Computed values

crystal, space group, case, theory, remark, bulk modulus [GPa]
GaAlPSb, Pmc21, -, r2SCAN meta-GGA, -, 68
cubic Ag₃Zr, Pm3̄m, -, PET-OMat-S (machine-learned potential), -, 91
cubic Cu₅La, F4̄3m, -, PET-MAD-S 1.6 (machine-learned potential), -, 89
trigonal BiZr₆Ti, P3̄, -, MACE-MPA-0 (machine-learned potential), -, 72
cubic GaZnAgIr, F4̄3m, -, DFT-LDA, -, 198
cubic LiRh₇, Fm3̄m, -, PET-OMat-S (machine-learned potential), -, 211
rhombohedral CdNi₂AgSc₄, R3̄m, in the unit cell of Sc₄AgNi₂Zn, r2SCAN meta-GGA, -, 118
tetragonal In₃Fe, P4₂/mnm, -, HSE06 hybrid DFT, "doubtful: a missing or small moment may come from starting with too little spin, or none", 88